(010)-oriented Br3CsK2 surface [Immm], 10.3 Å thick; HSE06 hybrid DFT; computed VBM–CBM gap 5.35 eV
(110)-oriented CrMoNbTa surface [F-43m], 4.4 Å thick; DFT (PBEsol); computed VBM–CBM gap 0.00 eV